Calculated properties

formula, space group, theory, density of states at the Fermi level [per eV per atom]
CCoY2Zn, P4/mmm, r²SCAN, 0.51